First-principles data

Ni4GaAl3 (P4/mmm) was studied in PET-OMat-S (machine-learned potential) (remark: without LO-TO splitting), where its maximum zone-center phonon frequency (no LO-TO splitting) equals 350 cm⁻¹.